{"compound": "Li₁₂TaBi₃O₁₆", "space_group": "R3m, rhombohedral", "method": "SCAN", "remark": "doubtful: it includes the strain energy of another functional's geometry", "ΔH_mix relative to Li₃BiO₄ (I-43m) and Li₃TaO₄ (I-43m) [meV atom⁻¹]": -0.550}
{"compound": "Li₁₂Ta₃BiO₁₆", "space_group": "R3m, rhombohedral", "method": "SCAN", "remark": "doubtful: it includes the strain energy of another functional's geometry", "ΔH_mix relative to Li₃BiO₄ (I-43m) and Li₃TaO₄ (I-43m) [meV atom⁻¹]": 0.864}